First-principles data

1. LaAlTe2 (lanthanum aluminum telluride) [Pm, No. 6], under uniaxial strain of -2.4% in the [001] direction: HSE06 hybrid DFT longest distance from Al to its first shell of neighbours 2.831 Å, mean transverse strain 0.630 %
2. Ga2Al3As5 [Cm], -1.6% uniaxial strain along [100]: HSE06 hybrid DFT longest distance from Al to its first shell of neighbours 2.457 Å, mean transverse strain 0.331 %
3. Ag2Cu3Al2 [C2/m], -3% uniaxial strain along [001]: r2SCAN meta-GGA longest distance from Al to its first shell of neighbours 3.033 Å, mean transverse strain 1.445 %
4. GaAlN2 (gallium aluminum nitride) [Pmmn, No. 59]: r2SCAN meta-GGA longest distance from Al to its first shell of neighbours 2.064 Å
5. Ru-Ni-Pd-Al compound Ru4NiPdAl4 [Amm2, No. 38]: DFT (PBEsol) longest distance from Al to its first shell of neighbours 2.564 Å
6. Ag-Al compound Ag4Al [Immm, No. 71], P = 10 GPa: r2SCAN meta-GGA longest distance from Al to its first shell of neighbours 2.851 Å, change in volume -7.322 %
7. Ru-Al compound RuAl2 [Fddd, No. 70]: r2SCAN meta-GGA longest distance from Al to its first shell of neighbours 2.728 Å
8. ZnGaAlS2O2 [C2], -2% biaxial strain in the (001) plane: HSE06 hybrid DFT longest distance from Al to its first shell of neighbours 1.767 Å, strain normal to the (001) plane 1.353 %
9. ScGaAl2N4 (scandium gallium aluminum nitride) [Pmm2, No. 25], biaxial ε∥ = +2%, (001) plane: r2SCAN meta-GGA longest distance from Al to its first shell of neighbours 1.926 Å, strain normal to the (001) plane -2.588 %
10. Al3P2As [Imm2, No. 44], P = 3 GPa: r2SCAN meta-GGA longest distance from Al to its first shell of neighbours 2.425 Å, change in volume -3.208 %
11. Pd-In-Ga-Al compound Pd4InGaAl4 [C2/m, No. 12], P = 6 GPa: r2SCAN meta-GGA longest distance from Al to its first shell of neighbours 3.094 Å, change in volume -3.994 %
12. Al4AsSb3 [Amm2, No. 38]: r2SCAN meta-GGA longest distance from Al to its first shell of neighbours 2.688 Å
13. Ni-Cu-Al compound Ni2CuAl3 [Cmmm, No. 65], P = 5 GPa: r2SCAN meta-GGA longest distance from Al to its first shell of neighbours 2.886 Å, change in volume -2.831 %
14. NaAlSe2 (sodium aluminum selenide) [C2/c, No. 15], biaxial ε∥ = +0.8%, (001) plane: HSE06 hybrid DFT longest distance from Al to its first shell of neighbours 2.401 Å
15. Al2B3N5 [Imm2, No. 44], biaxial ε∥ = -1%, (001) plane: r2SCAN meta-GGA longest distance from Al to its first shell of neighbours 1.866 Å, strain normal to the (001) plane 0.668 %
16. CdInAlSe3Te [P1, No. 1]: r2SCAN meta-GGA longest distance from Al to its first shell of neighbours 2.630 Å
17. Al4GeHfO10 [Amm2, No. 38], P = 2.5 GPa: HSE06 hybrid DFT longest distance from Al to its first shell of neighbours 2.176 Å, change in volume -1.233 %
18. AlBNP [Pmc21, No. 26], biaxial ε∥ = +3%, (100) plane: r2SCAN meta-GGA longest distance from Al to its first shell of neighbours 1.920 Å, strain normal to the (100) plane -1.313 %
19. InAl2N3 (indium aluminum nitride) [Imm2, No. 44], biaxial ε∥ = +1.2%, (001) plane: r2SCAN meta-GGA longest distance from Al to its first shell of neighbours 1.923 Å, strain normal to the (001) plane -1.382 %
20. Mg3Hf2TiIr3Al3 [Imm2, No. 44], biaxial ε∥ = -0.75%, (001) plane: r2SCAN meta-GGA longest distance from Al to its first shell of neighbours 3.245 Å, strain normal to the (001) plane 0.976 %
21. InGa2AlSb4 (indium gallium aluminum antimonide) [Amm2, No. 38], biaxial ε∥ = -2%, (100) plane: r2SCAN meta-GGA longest distance from Al to its first shell of neighbours 2.697 Å, strain normal to the (100) plane 1.319 %
22. V-Al compound V5Al [Cmmm, No. 65], P = 10 GPa: r2SCAN meta-GGA longest distance from Al to its first shell of neighbours 2.999 Å, change in volume -4.974 %
23. Al2Se3 (aluminum selenide) [Cc, No. 9], biaxial ε∥ = +2%, (001) plane: r2SCAN meta-GGA longest distance from Al to its first shell of neighbours 2.463 Å, strain normal to the (001) plane -0.719 %
24. Al2B3As3Sb2 [Imm2, No. 44]: r2SCAN meta-GGA longest distance from Al to its first shell of neighbours 2.577 Å